First-principles data

Compound & Space group & Case & Method & Remark & Result \\
\hline
scandium trialuminide (Al$_{3}$Sc) & Pm-3m & Zr on Al's site at the coherent twin boundary on (111) & RPBE on r2SCAN geometries & not checked against measurements & segregation energy at the site closest to the fault plane (negative = bound) 0.039 eV; segregation energy at the lowest-energy site near the fault (negative = bound) -0.070 eV \\
Mo & Im-3m & Y on Mo's site at the top of the slip by 1/2[1-11] on (110) & PBEsol on r2SCAN geometries & not checked against measurements & segregation energy at the site closest to the fault plane (negative = bound) -0.646 eV \\
gallium nitride (GaN) & P6$_{3}$mc & Te on N's site at the extrinsic stacking fault on (0001), net charge +1 e & HSE06 on r2SCAN geometries & not checked against measurements & dopant segregation energy at the site closest to the fault plane, taken from the side of the polar fault with the lower dopant energy, negative values meaning segregation is favored 0.118 eV; dopant segregation energy at the most favorable site near the fault, taken from the side of the polar fault with the lower dopant energy, negative values meaning segregation is favored -0.063 eV \\
RuAl & Pm-3m & Hf on Ru's site at the antiphase boundary on (112), with a shift of 1/2[11-1], after sliding sideways from the ideal structure & RPBE on r2SCAN geometries & not checked against measurements & segregation energy at the site closest to the fault plane (negative = bound) -0.764 eV \\
tantalum disilicide (TaSi$_{2}$) & P6$_{2}$22 & N on Si's site at the stacking fault on (0001), rigid-body shift (1/6)[2-1-10] & PBEsol on r2SCAN geometries & not checked against measurements; the reference site may not be converged; a lower structure may be missing & segregation energy at the site closest to the fault plane (negative = bound) -0.076 eV; segregation energy at the lowest-energy site near the fault (negative = bound) -0.761 eV \\
copper (Cu) & Fm-3m & Ge on Cu's site at the coherent twin boundary on (111) & r2SCAN & not checked against measurements & segregation energy at the site closest to the fault plane (negative = bound) -0.066 eV \\
germanium (Ge) & P6$_{3}$/mmc & In on Ge's site at the I3 (T2) stacking fault on (0001), net charge -1 e & HSE06 on r2SCAN geometries (VASP) & not checked against measurements & segregation energy at the site closest to the fault plane (negative = bound) 0.005 eV \\
Cu_Ni in δ-Ni$_{2}$Si(100) (Ni-terminated, 0.7 Å below the surface) & - & axis convention b < a < c & RPBE on rescaled rev-vdW-DF2 geometries & the same calculation in rev-vdW-DF2 missed its lab check on pure metals & ΔE$_{seg}$ (this site minus the equivalent site at 3.8 Å depth) -0.42 eV \\